Calculated properties

formula  symmetry  functional  remark  ΔE_f [eV atom⁻¹]  expt.
orthorhombic LaY2RhPd2Sn3  Amm2, no. 38  LAK  -  -0.9  -
orthorhombic W4IrPtNi2Al8  Fmm2, no. 42  GGA-PBEsol  -  -0.3  -
monoclinic InGaAl4Sb4P2  Cm, no. 8  r2SCAN+D3(BJ)  -  -0.3  -
monoclinic YAgSn2S4  P2/m, no. 10  SevenNet-l3i5 (machine-learned potential)  -  -0.8  -
monoclinic Al2GaTe3  C2/m, no. 12  rev-vdW-DF2  -  -0.4  -
tetragonal LiO4Cl  P42/nmc, no. 137  MACE-MPA-0 (machine-learned potential)  -  -0.7  LiO4Cl (Pnma): formation enthalpy = -380.7 kJ/mol, or -0.6576 eV/atom (298 K)
tetragonal ZrSi3C2Ge2  P-4m2, no. 115  r2SCAN meta-GGA  -  0.0  -
orthorhombic W2Ru3IrCo2  Pmm2, no. 25  OFR2  doubtful: it includes the strain energy of another functional's geometry  -0.1  -